Simulation summary

compound & system & theory & remark & upper cutoff frequency for 50% of the cumulative phonon thermal conductivity [THz] & Λ$_{ph}$ at 50% cumulative κ$_{ph}$ [nm] \\
\hline
4H-SiC & Co$_{C}$, 4H polytype, Co displaced from the quasi-cubic C site into a vacancy-interstitial-like configuration, q = +1, defect density 1e20 cm^-3, without phonon-carrier scattering, within the RTA at 300 K & PBEsol (partly with r2SCAN force constants) + T-matrix and Boltzmann transport & the same calculation in r2SCAN missed its lab check on dopants that give free carriers; the defect's scattering is probably a little low; from a small supercell, whose images affect the defect strongly; rough, as a distortion around the defect is nearly unstable & 3.4 & 310 \\